{"formula": "O3 adsorbed on Ir(111) precovered with 9.7 O per nm²", "case": "1.03 nm² cell", "xc": "rev-vdW-DF2", "remark": "the layer rearranges into a higher form than its reference, and a lower one may exist; it may split as it lands; the search may have missed a lower arrangement of the layer", "smallest bond length between O of the adsorbate and Ir of the surface [Å]": 2.00, "r_max(O–O), adsorbate-internal bonds [Å]": 1.43}
{"formula": "clean W(110) surface", "case": "inhibitor layer of hexamethyldisilazane (bound by SiMe3(NHSiMe3) → Si2C6H18N* + ½ H2), in-plane cell area 1.48 nm²", "xc": "optB88-vdW//r2SCAN+rVV10", "remark": "r2SCAN+rVV10 missed its lab check on layers' densities and losses; a molecule has in effect broken", "ΔE_rxn per added molecule, 1.3 → 2 nm⁻² [eV]": -1.24}
{"formula": "bare Ru(0001)", "case": "MoO2Cl2 adsorbed on a full inhibitor layer of butanethiol (bound by BuSH → C4H9S* + ½ H2; 5.7 per nm²), 1.57 nm² cell", "xc": "r2SCAN+rVV10", "remark": "not checked against measurements; it binds more strongly between the inhibitors", "molecular adsorption energy, E(surface + molecule) − E(surface) − E(molecule) [eV]": -0.64}
{"formula": "wurtzite ZnO", "sg": "P63mc", "case": "interstitial N, charge +2, spin 1/2, about Cs symmetry, nucleus: Zn with 3 O at 1.89 to 1.96 Å and 1 N at 1.97 Å, 1.97 Å from the atom with the most spin", "xc": "PBEsol on HSE06 geometries", "remark": "this charge is never the stable one", "zinc-67 nuclear quadrupole coupling constant (NQCC) [MHz]": 26.6, "local spin population from Voronoi analysis [electrons]": 0.005}
{"formula": "polar orthorhombic (Pca21) ZrO2 with Be on 9.38% of the cation sites and compensating vacancies on 4.69% of the O sites", "case": "fully relaxed, single Zr29Be3O61 SQS", "xc": "r2SCAN+rVV10", "remark": "not checked against measurements; a more distorted form of the stress-free polar phase is lower", "average high-frequency dielectric constant ε_∞": 4.78}
{"formula": "adsorbed Cu atom on fcc-Cu(110)", "case": "ideal truncation of the bulk crystal", "xc": "PBEsol", "remark": "not checked against measurements", "energy of formation relative to the bulk [eV]": 0.41}
{"formula": "InGaZnO4 with an amorphous structure", "case": "Zn atom (with a share of the trapped electrons; neighbours O at 2.08, 2.15, 2.22 and 2.23 Å; nearest metal In at 2.56 Å; 4.61 Å from the defect) at interstitial H (charge -1; as a hydroxyl; nearest metals Ga at 2.3 Å, In at 2.4 Å, Ga at 2.4 Å, Ga at 2.6 Å and In at 3.0 Å)", "xc": "LAK ΔSCF on r2SCAN geometries", "remark": "not checked against measurements; a learned potential made the glass; metals trap two of the electrons, and in HSE06 such forms are almost never as stable as charge +1; includes a lasting rearrangement of the glass; without the cell's charged background, about 0.2 eV higher per unit of positive charge", "Zn 2p chemical shift in binding energy, referenced to the average of all Zn sites in the defect-free film [eV]": 0.08}
{"formula": "single Ru adatom on chlorinated monoclinic HfO2(-111), with 2.3 terminal Cl and 6.9 bridging Cl per nm²", "case": "surface reaction allowed", "xc": "r2SCAN+rVV10", "remark": "this method missed its lab check; may include a change of the surface itself; it reacts with the surface, and a lower structure may well be missing", "adsorption energy relative to the isolated gas-phase atom (positive = exothermic) [eV]": 3.59}
{"formula": "amorphous SiO2 with 4.1 Si-CH3 per nm²", "case": "O atom (in C5H2F6O2; bonded to H and C; donating an H bond to O) of reacted hexafluoroacetylacetone (enol) (turned into C6H5F6O2 (with CH3 from the slab, on Si)), coverage 0.69 per nm²", "xc": "PBEsol ΔSCF on r2SCAN+rVV10 geometries", "remark": "not checked against measurements; one small patch, and a learned potential made the glass; other products may be lower", "core-level O 1s binding-energy shift (relative to O bonded to H and C in gaseous Hhfac) [eV]": -1.90}
{"formula": "gaseous InCl3(NHMe2)", "case": "name: trichloro(dimethylamine)indium", "xc": "binary-encounter-Bethe (BEB) theory on Hartree-Fock orbitals with an ωB97M-V threshold", "remark": "not checked against measurements", "maximum total EI cross section [Å²]": 20.3, "peak position of the electron-impact ionization cross section [eV]": 75}
{"formula": "nickel monoaluminide", "sg": "Pm-3m, #221", "case": "(6 -1 1) surface, unreconstructed, vicinal to Al-ended (100), third lowest-energy edge termination in PBEsol at midway chemical potentials, whose least coordinated atom is Al with 4 neighbours, with 1 more Al atom per period than the crystal and its terraces would have", "xc": "r2SCAN+rVV10 on rescaled PBEsol geometries", "remark": "not checked against measurements; run without spin, though a magnetic state lies lower", "surface energy per unit area (chemical potentials midway between the pure elements' limits) [J/m^2]": 2.7}
{"formula": "HfZrO4", "sg": "Pc", "case": "vacancy of O next to a vacancy of Zr, polar orthorhombic phase, Hf and Zr in alternate (001) planes, charge -3, spin 1/2, on the O site with 1 Hf and 2 Zr at a mean 2.11 Å, about C1 symmetry, nucleus: Hf with 7 O at 2.03 to 2.28 Å, 3.5 Å from the atom with the most spin", "xc": "PBEsol on HSE06 geometries", "local spin population from Voronoi analysis [electrons]": 0.012}
{"formula": "gaseous Ru(CO)3(PMe3)", "case": "name: tricarbonyl(trimethylphosphine)ruthenium", "xc": "binary-encounter-Bethe (BEB) theory on Hartree-Fock orbitals with an ωB97M-V threshold", "remark": "not checked against measurements; Hartree-Fock's electronic state may differ from DFT's", "8 eV total electron ionisation (EI) cross-section [Å²]": 0.145, "10 eV total electron ionisation (EI) cross-section [Å²]": 0.746, "12 eV total electron ionisation (EI) cross-section [Å²]": 1.77, "15 eV total electron ionisation (EI) cross-section [Å²]": 3.56, "20 eV total electron ionisation (EI) cross-section [Å²]": 8.03, "30 eV total electron ionisation (EI) cross-section [Å²]": 15.9}
{"formula": "Re substituting for Mo at the Σ9 (114)[1-10] symmetric tilt grain boundary in bcc Mo", "case": "one Re atom per 0.21 nm² of boundary, pulled along its normal at 0 K with the lateral lattice held, 36-site bicrystal 4.5 Å across at its narrowest with boundaries 14 Å apart, strain counted from the clean bicrystal's length", "xc": "r2SCAN", "distance between the Mo-Mo neighbours that the load stretches most (at the highest stress) [Å]": 4.10, "radius of the largest void, to the nearest nucleus (at the highest stress) [Å]": 2.4, "largest lateral slip between neighbouring atoms (at the highest stress) [Å]": 0.2}
{"formula": "c-elemental silicon", "case": "Rh_Si, N↑ − N↓ equivalent to 1 μB at q = 0 and 0 μB at q = -1", "xc": "DD-r2SCAN + one-dimensional multiphonon theory with HSE06 coupling", "remark": "from an extrapolated curve; such values missed their lab check badly, and real capture can be far faster", "direct NMP electron capture cross section, 300 K, charge state 0 [cm²]": 2.2e-15}
{"formula": "the reaction CH2C* → CH2* + C* on Si-terminated TaSi2(10-12)", "xc": "harmonic transition-state theory on RPBE//rev-vdW-DF2", "remark": "the surface itself rearranges", "log10 of the backward rate constant in site⁻¹ s⁻¹ at 300 °C and unit coverages": 8.7}
{"formula": "zb-GaN:Zn,Si with Zn on 4.17% and Si on 4.17% of cation sites", "case": "fully relaxed, single Ga44Zn2Si2N48 SQS", "xc": "r2SCAN", "remark": "not checked against measurements", "unit-cell parameter a [Å]": 4.488}
{"formula": "TiN(100) (clean surface)", "case": "tetrakis(dimethylamido)molybdenum adsorbed on a full inhibitor layer of acetylacetone (enol) (bound by Hacac → C5H7O2* + ½ H2; 3.4 per nm²), in-plane cell area 1.78 nm²", "xc": "r2SCAN+rVV10", "remark": "not checked against measurements; its electronic state is in doubt", "molecular adsorption energy, E(surface + molecule) − E(surface) − E(molecule) [eV]": -0.56}
{"formula": "Heusler ScCu2Ga", "sg": "Fm-3m, #225", "case": "crystal structure from r2SCAN", "xc": "LAK + Boltzmann transport with a constant mean free path", "remark": "not checked against measurements", "Δρ_⊥/ρ_0 (orbital, averaged over three axes, Bλ = 100 T·nm) [%]": 0.75, "Δρ_⊥/ρ_0 (orbital, averaged over three axes, Bλ = 1000 T·nm) [%]": 42, "orbital contribution to the longitudinal magnetoresistance at Bλ = 100 T nm, averaged over x, y and z [%]": 0.24, "orbital contribution to the longitudinal magnetoresistance at Bλ = 1000 T nm, averaged over x, y and z [%]": 4.4}
{"formula": "gas-phase dissociation Si(nBu)Cl2 → SiCl2 + nBu", "xc": "PBE0-D3(BJ)//ωB97X-D3(BJ)", "remark": "not checked against measurements", "bond dissociation energy D_0 [eV]": 2.05}
{"formula": "ion-pair production in the gas phase (e + As(SiH3)2 → SiH3⁺ + As(SiH3)⁻ + e)", "xc": "B2GP-PLYP-D3(BJ)//ωB97X-D3(BJ)", "remark": "not checked against measurements", "thermodynamic threshold (T = 0 K) [eV]": 9.17}
{"formula": "diamond-cubic germanium", "sg": "Fd-3m, #227", "case": "migration of the Hf interstitial, path: the lowest for long-range travel, charge +2", "xc": "HSE06", "activation energy for migration [eV]": 1.61}
{"formula": "the gas-phase reaction WCl5 + B(OH)(OSiH3)2 → W(OB(OSiH3)2)Cl4 + HCl", "case": "second reactant: a molecular model of boron's hydroxyl; surface modeled: silica", "xc": "PBE0-D3(BJ)//ωB97X-D3(BJ)", "remark": "not checked against measurements; strong spin-orbit coupling is left out", "enthalpy of the doublet transition state relative to the separated reactants at 298 K [kJ/mol]": 8.8}
{"formula": "Ga dangling bond (backed by three N) with added O near the interface of SiO2 on the polar faces of GaN", "case": "interface 1 (SiO2 on Ga-polar GaN(0001)), 0.6 Å into the GaN", "xc": "TASK", "remark": "one site in one model; a lower structure may be missing; the passivant also bonds to other atoms; a nearby site is lower; a lower state of another sort isn't counted; the same calculation in HSE06 missed its lab check", "ε(+1/-1) − E_VBM, GaN [eV]": 0.22}
{"formula": "the gas-phase dissociation AlCl2(AsH3) → AlCl2 + AsH3", "xc": "CCSD(T)//ωB97X-D3(BJ)", "remark": "not checked against measurements", "bond dissociation energy D_0 [eV]": 0.38}
{"formula": "wurtzite InN", "sg": "P63mc", "case": "Al on In's site, neutral, 1e20 defects/cm³, averaged over directions", "xc": "r2SCAN + T-matrix and Boltzmann transport", "remark": "this method missed its lab check", "lattice thermal conductivity (LTC) at T = 200 K [W/(m K)]": 94.9, "lattice thermal conductivity (LTC) at T = 400 K [W/(m K)]": 49.6, "lattice thermal conductivity (LTC) at T = 600 K [W/(m K)]": 33.8}
{"formula": "amorphous In-Ga-Zn oxide (In:Ga:Zn = 2:1:3)", "case": "In atom (bonded to 6 O; 3.52 Å from the defect) at an O vacancy (charge 0; the missing O was bonded to 2 In and 1 Zn; nearest metals Zn at 1.7 Å, In at 1.9 Å, In at 2.1 Å, In at 3.3 Å and Zn at 3.5 Å)", "xc": "r2SCAN", "remark": "such values missed their lab check, which had only other elements; a learned potential made the glass; it may ionize in a larger cell", "indium-115 quadrupolar coupling C_Q [MHz]": 144, "quadrupolar asymmetry parameter η_Q": 0.79}
{"formula": "one N2 molecule on free-standing monolayer 1H-MoS2 with one Mo vacancy", "xc": "rev-vdW-DF2 on r2SCAN+rVV10 geometries", "remark": "r2SCAN+rVV10 missed its lab check on the few such cases measured", "adsorption energy at the physisorption minimum (negative for binding) [eV]": -0.093}
{"formula": "rhodium monosilicide", "sg": "Pnma, #62", "case": "0.2 atomic percent excess rhodium", "xc": "PBEsol + transition-state theory with r2SCAN vibrations", "remark": "the same calculation in r2SCAN missed its lab check on diffusion in compounds; a lower path may exist", "E_a of Rh net-transport diffusivity (not tracer) at 300 °C, ∥ c [eV]": 1.80, "base-10 logarithm of the net-transport diffusion coefficient of rhodium along [001], as distinct from its tracer value, in cm²/s at 100 °C": -30.2, "base-10 logarithm of the net-transport diffusion coefficient of rhodium along [001], as distinct from its tracer value, in cm²/s at 300 °C": -21.7, "base-10 logarithm of the net-transport diffusion coefficient of rhodium along [001], as distinct from its tracer value, in cm²/s at 400 °C": -19.4}
{"formula": "Si atom adsorbed on the Si termination of ThSi2-type LaSi2(101)", "case": "surface atoms displaced to the lowest-energy structure found in the as-cut cell", "xc": "r2SCAN + transition-state theory with r2SCAN vibrations", "remark": "this method missed its lab check on pure metals' adatoms; a lower path may exist", "log10 of the defect diffusivity perpendicular to [010] in cm²/s at 300 °C": -10.4, "lg(δD) for surface mass transport, δD in cm³/s, T = 100 °C, across [010], stoichiometric crystal": -27.3, "lg(δD) for surface mass transport, δD in cm³/s, T = 300 °C, across [010], stoichiometric crystal": -20.6, "lg(δD) for surface mass transport, δD in cm³/s, T = 400 °C, across [010], stoichiometric crystal": -18.8}
{"formula": "oxygen interstitial (O_i) in a-In-Ga-Zn-O with In:Ga:Zn = 4:2:3", "case": "at a site where it relaxes in charge state 0 to a peroxide ion, with O–In bonds of 2.11 and 2.29 Å on one O and 2.17 and 2.21 Å on the other", "xc": "HSE06 (relaxed in HSE06)", "remark": "a learned potential made the glass; not checked against measurements, and a related check on crystals missed; one site in one model", "E_CBM - E(1-/0) [eV]": 0.32, "E_CBM - E(2-/1-) [eV]": 0.85, "E(2-/0) - E_VBM [eV]": 1.68, "acceptor ionization energy (1-/0) [eV]": 1.95, "E(2-/1-) - E_VBM [eV]": 1.41}
{"formula": "host Al-O bond close to the interface of an amorphous Al2O3 film on amorphous SiO2", "case": "0.6 Å into the amorphous Al2O3 from interface 1, total charge 0, reaction: Al-O + H2O → Al-OH + H-O", "xc": "HISS", "remark": "one path at one site in one model; the bonds that change differ from those named; an end point may not be fully relaxed; more than one step, with one saddle converged; the path dips below its end; not checked against measurements", "backward barrier [eV]": 0.30}